BiOSe (I4/mmm) | r2SCAN meta-GGA | wavenumber ν̃ of the most intense IR line 212 1/cm | intensity of the strongest IR band 1789 km/mol | IR intensity summed over all modes 3414 km/mol | highest longitudinal-optic (LO) polar mode frequency 476 1/cm
Ca2InVO6 (P21/c) | r2SCAN meta-GGA | wavenumber ν̃ of the most intense IR line 165 1/cm | intensity of the strongest IR band 1207 km/mol | IR intensity summed over all modes 15013 km/mol | highest longitudinal-optic (LO) polar mode frequency 729 1/cm
Cr(SO4)F (P-1) | r²SCAN+U and HSE06 | wavenumber ν̃ of the most intense IR line 1102 1/cm | intensity of the strongest IR band 1677 km/mol | IR intensity summed over all modes 6031 km/mol | highest longitudinal-optic (LO) polar mode frequency 1261 1/cm
K2MnS2 (Ibam) | r²SCAN+rVV10 and HSE06 | wavenumber ν̃ of the most intense IR line 257 1/cm | intensity of the strongest IR band 333 km/mol | IR intensity summed over all modes 955 km/mol | highest longitudinal-optic (LO) polar mode frequency 330 1/cm